Computed values

[DFT-PBEsol] AuEu₂Pt (Fm3̄m), (001) in-plane biaxial strain of +1.2%: Fermi velocity averaged over the Fermi surface = 2.189 10⁵ m/s, largest single-site spin moment (m_max) = 6.518 Bohr magnetons, E(ε) − E(0) = 1.366 meV atom⁻¹, mean in-plane stress σ_∥ (positive = tensile) = 1.075 GPa
[PET-OMat-S (machine-learned potential)] Ni₆Si₆Zr (P6/mmm): volume per atom = 12.3 Å³ per atom
[DFT (LDA)] AgAuIn₂Pt₄ (P4/mmm): computed energy band gap = 0.00 eV
[DFT-PBEsol] Au₄CuIn₂Sn (Pmm2): formation energy from the elements = -0.10 eV/atom
[PBE+D3(BJ)] ordered InSe₀.₅S₀.₅ (R3m): formation energy from the elements = -0.53 eV/atom
[revTPSS] Al₂BGaN₄ (P3m1): CBM effective mass = 0.29 mₑ
[SevenNet-l3i5 (machine-learned potential)] HfS₂ (hafnium(IV) sulfide), nanosheet: average in-plane Young's modulus of the sheet = 68.30 N/m
[DFT-r2SCAN] Na2Mn3Ge5O14 (P-1): magnetization M = 0.21 μB per atom
[DFT-PBE] C₂SiTi (P6₃mc): formation energy from the elements = -0.14 eV/atom
[MEAM (force field)] rock-salt niobium(IV) carbide (Fm3̄m), (001) in-plane biaxial strain of +2.25%: lowest zone-centre optic mode frequency (negative when imaginary) = 498.2 cm-1
[rev-vdW-DF2] GeReS₂Se₂ (P3m1): density = 6.584 g/cc, mean nearest-neighbour (NN) spacing = 2.464 Å, lattice parameter along the a axis = 3.473 Å, c-axis lattice parameter = 11.61 Å, mean bond length between the Ge site and its 6 nearest neighbours = 2.489 Å
[DFT-PBE] CoCuRu₂ (P6̄m2): density = 10.54 g/cc, mean nearest-neighbour (NN) spacing = 2.556 Å, lattice parameter along the a axis = 2.638 Å, c-axis lattice parameter = 8.486 Å, mean bond length between the Ru site and its 12 nearest neighbours = 2.625 Å
[TPSS] Li₂NbO₆Ta (R3̄) (remark: doubtful: it includes the strain energy of another functional's geometry): formation energy from the elements = -2.64 eV/atom
[DFT-r2SCAN] fluorite-type strontium difluoride: computed smallest direct gap = 7.672 eV
[DFT-r2SCAN] Sc3Y2Al3N8 (Cm), -2.4% biaxial strain in the (010) plane, other dimensions held: mean nearest-neighbour (NN) spacing = 2.033 Å, shortest N–X distance (X in the first shell) = 1.893 Å, longest center-to-vertex distance in the N coordination polyhedron = 2.358 Å
[DFT-r2SCAN] SnSe₂ (stannic selenide), nanosheet, biaxial in-plane strain ε = +2.4%: computed energy band gap = 1.21 eV